Calculated properties

1. rubidium fluoride in Fm-3m, No. 225: PBE+D4 Voigt–Reuss–Hill shear modulus 13.71 GPa, VRH Young's modulus 35.08 GPa, elastic modulus C11 54.57 GPa, elastic modulus C12 12.37 GPa, elastic modulus C44 10.21 GPa [experimental value: shear modulus = 12.84 GPa (rock salt, 295 K, Hill average of single-crystal constants, ultrasonic pulse), Young's modulus = 33.35 GPa (NaCl structure, polycrystal, 298 K, Voigt-Reuss-Hill average of single-crystal constants, from single-crystal elastic constants), C11 = 55.2 GPa (NaCl type, single crystal, 298 K), C12 = 12.5 GPa (rock salt, single crystal), C44 = 9.25 GPa (300 K)]
2. Mo2P3F3 in Cmmm: PET-MAD-S 1.6 (machine-learned potential) Voigt–Reuss–Hill shear modulus 43.36 GPa, VRH Young's modulus 113.6 GPa, VRH Poisson's ratio 0.310, polycrystalline longitudinal elastic wave velocity vl 6.713 km s⁻¹, aggregate shear-wave velocity VS 3.524 km s⁻¹, ΘD (elastic) 430.0 K
3. K2BiNbO6 in Fm-3m, No. 225: MACE-MPA-0 (machine-learned potential) Voigt–Reuss–Hill shear modulus 84.77 GPa, VRH Young's modulus 206.5 GPa, elastic modulus C11 274.6 GPa, elastic modulus C12 45.91 GPa, elastic modulus C44 69.27 GPa, VRH Poisson's ratio 0.218
4. TaSnSi in P3212, No. 153: PET-OMat-S (machine-learned potential) Voigt–Reuss–Hill shear modulus 73.10 GPa, VRH Young's modulus 186.6 GPa, elastic modulus C11 209.3 GPa, elastic modulus C12 78.12 GPa, elastic modulus C13 102.2 GPa, elastic modulus C33 289.5 GPa